Computed values

Task: estimate the PET-OMat-S (machine-learned potential) result for Ga2 Gd1 Mn1 Ru1 (I-4m2).
Answer: lowest zone-center optical phonon frequency (negative if imaginary) 87.06 cm-1